First-principles data

Formula & Space group & Case & Method & Remark & Result & experiment \\
\hline
HfZrO4 & Pc & Ga on Hf's site next to La on Zr's site, an ordered alloy & HSE06 hybrid DFT & - & pair binding energy for E$_F$ at midgap (positive = bound) 0.06 eV & - \\
RuSi$_{0.733}$Al$_{0.267}$ & Pm$\bar{3}$m & random mixed crystal & r2SCAN meta-GGA & - & mixing energy per atom (ΔE$_{mix}$) -67.5 meV atom⁻¹; Ω (regular solution model) -0.690 eV per shared site; volumetric mass density 8.56 g cm⁻³; (V − V$_{Vegard}$)/V$_{Vegard}$ -0.8 % & - \\
CuAu-ordered CuAlS$_2$ & - & S$_\text{i}$ & r2SCAN with HSE06 band edges & further charges may be stable & (0/-2) CTL above the VBM 2.05 eV; (0/-2) CTL below the CBM 0.70 eV & - \\
α-NaFeO2-type KBiS$_2$ & - & Va$_\text{K}$, at the allowed chemical potentials that minimize its formation energy & r2SCAN+rVV10 with HSE06 band edges & - & formation energy (charge +3, Fermi level at VBM) -1.39 eV; formation energy (charge -1, Fermi level at VBM) 1.38 eV & - \\
Mg2Al4Si5O18 & Cccm & (111) surface, ending in half a plane of O over O, from the bulk band edges & HSE06 hybrid DFT & - & E$_{vac}$ − E$_{CBM}$ 2.37 eV & - \\
kotoite-type Mg$_3$(BO$_3$)$_2$ & - & H$_\text{i}$ & r2SCAN with HSE06 band edges & - & (+1/-1) CTL above the VBM 4.47 eV; (+1/-1) CTL below the CBM 2.79 eV & - \\
BPS$_4$ & I222 & Va$_\text{B}$ & r2SCAN+rVV10 with HSE06 band edges & - & luminescence band width at 300 K for capture of an electron by the defect with charge 0 0.65 eV & - \\
alpha-quartz SiO$_2$ & - & C$_\text{Si}$-C$_\text{Si}$ pair & r2SCAN meta-GGA & - & pair binding energy for (C$_\text{Si}$-C$_\text{Si}$)$^{+1}$ formed from C$_\text{Si}^{0}$ + C$_\text{Si}^{+1}$ (positive = bound) 1.22 eV & - \\
BaAsSe2F & P-1 & - & r2SCAN+rVV10 & - & exfoliation energy (E$_{exf}$) 17.5 meV Å⁻²; energy of exfoliation 34 meV atom⁻¹; monolayer IP 6.01 eV; monolayer electron affinity χ 4.16 eV & - \\
Ca$_3$Ge$_2$As$_4$ & P2$_1$/c & self-trapped hole (STH) & r2SCAN meta-GGA & no self-trapped carrier was found & trapping energy 0.00 eV & - \\
ZrNb$_3$O$_6$ & R$\bar{3}$ & (21$\bar{3}$4) surface plane, outermost layer Zr$_{0.5}$Nb$_{0.5}$O$_2$ (out of ZrNb$_3$O$_6$), subsurface Zr$_{0.5}$Nb$_{2.5}$O$_4$ (out of ZrNb$_3$O$_6$) and ZrNb$_3$O$_6$, from the bulk band edges & HSE06 hybrid DFT & - & ionization energy 3.82 eV & - \\
β-TeO$_3$ & - & - & r2SCAN meta-GGA & - & energy above the hull (EAH) 0.0 meV atom⁻¹; cohesive energy per atom 3.63 eV atom⁻¹; volumetric mass density 6.32 g cm⁻³; formation energy E$_f$ calculated with spin–orbit coupling (SOC) -0.913 eV atom⁻¹ & density = 5.07 g/cm³, formation enthalpy = -348 kJ/mol (298 K) \\